DFT results

trigonal HfZrCN (P3m1) by PET-OMat-S (machine-learned potential) → volume per atom 12.4 Å3/atom
Ir-Co-Zn compound Ir2CoZn, (110)-oriented film, t ≈ 8 Å, outermost Co atoms replaced with Ru by PBEsol → mean nearest-neighbour (NN) spacing 2.537 Å, geometric thickness (center to center of the outermost atoms) 6.319 Å, distance from a substituted site to the nearest host atom in the film 2.527 Å
rhombohedral platinum telluride (PtTe) (R-3m), substitutional selenium impurity at the tellurium site (SeTe), sublattice concentration 1/26 by r2SCAN+D3(BJ) → unit-cell parameter a 3.946 Å, lattice parameter c 20.19 Å, avg. dopant–NN distance (3 neighbors) 2.469 Å, relative variation of the volume per atom -0.589 %
Hf2ZrSeTe5 (P3m1), Y substituting for Hf (next to 3 Se and 3 Te), 12.5% Y by LDA → DOS within ~0.4 eV of E_F 0.247 states/eV per atom
Ba2Au (I4/mcm), (100) surface, 7.8 Å film by HSE06 → electron work function 2.36 eV
monoclinic Ba-Cu-Au compound Ba4CuAu2 (C2/m) by r2SCAN → elastic-constant Debye temperature T_D 124.5 K
monoclinic scandium gallium aluminum nitride (Sc2GaAlN4) (Pm), neutral scandium-on-aluminum antisite defect (ScAl), 32-atom simulation cell, with respect to the elemental phases by SevenNet-l3i5 (machine-learned potential) → energy of formation -0.35 eV
AuIn2Sn2Sb (R-3m), (11-20) surface, 5.4 Å film by r2SCAN+SOC (remark: doubtful) → DOS within ~0.2 eV of E_F 0.535 states/eV per atom
hexagonal PbO (lead(II) oxide) (P6_3mc), ultrathin sheet, N = 4 layers by r2SCAN+rVV10 (remark: doubtful) → ionization energy 4.28 eV
tetragonal Zr-Ru-Li-Zn compound Zr6Ru2Li3Zn (I4mm) by r2SCAN+SOC → computed VBM–CBM gap 0.00 eV
monoclinic lead cadmium sulfide (Pb3Cd2S5) (C2/m) by MS-PBEl → effective mass of electrons 0.31 mₑ
orthorhombic Y-Co-Ga compound Y2Co2Ga(100) surface (Cmmm), 7.4 Å slab by HSE06 → net magnetization 0.41 Bohr magnetons per atom
orthorhombic Au-Cu compound Au5Cu(010) surface (Amm2), 7.1 Å slab by r2SCAN → mean nearest-neighbour (NN) spacing 2.659 Å, film thickness t from the outermost nuclear positions 5.824 Å, shortest nearest-neighbor distance 2.473 Å
triclinic SiO2 (silica) (P1), substitutional beryllium impurity at the silicon site (BeSi) (site 2 of 4), sublattice concentration 1/8 by HSE06 → computed largest energy gap near the Fermi level 4.824 eV, computed electronic gap between occupied and empty levels 1.702 eV, M_tot per cell 2 μB, maximum local spin moment 0.601 μB; vs experiment: undoped SiO2 (amorphous): band gap 9.1 eV
tetragonal cadmium mercury telluride (Cd2HgTe3) (P-4m2), neutral missing cadmium atom (VCd) (site 2 of 3), 24-atom simulation cell, with respect to the elemental phases by PET-OMat-S (machine-learned potential) → energy of formation 2.23 eV
trigonal hafnium vanadium nitride (Hf2VN3) (P-3m1), (10-10) surface, 10.8 Å slab by PBEsol (remark: doubtful) → DOS within ~0.2 eV of E_F 0.446 states/eV per atom
monoclinic Ir-Rh-Pt compound Ir2Rh3Pt2 (C2/m) by PET-OMAD-S (machine-learned potential) → volume per atom 14.0 Å3/atom
rhombohedral NaNiAsO4 (R-3), substitutional tin impurity at the arsenic site (SnAs), sublattice concentration 1/6 by TM → M_tot per cell 11 μB, maximum local spin moment 1.635 μB
monoclinic In2Ga3P2Sb3(010) surface (Cm), 6.4 Å slab by HSE06 → computed smallest direct gap 1.138 eV
orthorhombic Ir-Pt-Cu-Al compound IrPt2CuAl8 (C222) by LDA → DOS within ~0.4 eV of E_F 0.414 states/eV per atom
monoclinic K4AuCuAsP (Cm) by vdW-DF-C09 (remark: doubtful) → directionally averaged hole effective mass (harmonic mean) 2.045 mₑ
monoclinic AgCNS, substitutional antimony impurity at the sulfur site (SbS), sublattice concentration 1/8 by PBEsol → unit-cell parameter a 8.961 Å, b 8.137 Å, lattice parameter c 7.862 Å, average distance from the dopant site to its nearest neighbor 2.105 Å, relative variation of the volume per atom 2.682 %
rhombohedral YScO3 (yttrium scandate) (R3), substitutional lead impurity at the scandium site (PbSc) (site 2 of 2), sublattice concentration 1/8 by HSE06 → unit-cell parameter a 5.669 Å, lattice parameter c 14.74 Å, avg. dopant–NN distance (6 neighbors) 2.438 Å, relative variation of the volume per atom 0.819 %
monoclinic Nb-Al compound Nb5Al (C2/m), substitutional cadmium impurity at the aluminum site (CdAl), sublattice concentration 1/4 by mBEEF → DOS within ~0.4 eV of E_F 0.913 states/eV per atom
rhombohedral titanium molybdenum carbide (TiMoC) (R3m) by LDA → DOS within ~0.4 eV of E_F 0.755 states/eV per atom
hexagonal Ba-Cu-Bi compound BaCuBi(11-20) surface (P-6m2), 6.9 Å slab by r2SCAN → mean nearest-neighbour (NN) spacing 2.861 Å, film thickness t from the outermost nuclear positions 4.947 Å, shortest nearest-neighbor distance 2.568 Å
La2CuO4 (Cmce), Te substituting for Cu, 1 in 4 by HSE06 (remark: doubtful: it includes the strain energy of another functional's geometry) → substitution energy 1.61 eV
tetragonal sodium thioantimonate(100) surface, 10.6 Å slab by r2SCAN+D3(BJ)-ATM → computed VBM–CBM gap 2.59 eV
tetragonal Ta-Pd compound Ta5Pd2 (I4/mmm), substitutional tin impurity at the tantalum site (SnTa) (next to 5 Pd and 9 Ta), sublattice concentration 1/25 by r2SCAN → DOS within ~0.4 eV of E_F 0.811 states/eV per atom
monoclinic Mg-Pd-Ag compound MgPd6Ag5 (C2/m), neutral missing palladium atom (VPd) (next to 6 Ag, 2 Mg and 4 Pd), 36-atom simulation cell, with respect to the elemental phases by r2SCAN+D3(BJ) → energy of formation 1.36 eV
cubic Sr4As2Te (Fd-3m) by HSE12 → bulk modulus 30 GPa
monoclinic In7GaSe7S (Pm), neutral oxygen interstitial defect (O_i), 32-atom simulation cell, with respect to the elemental phases by rVV10 → energy of formation -2.16 eV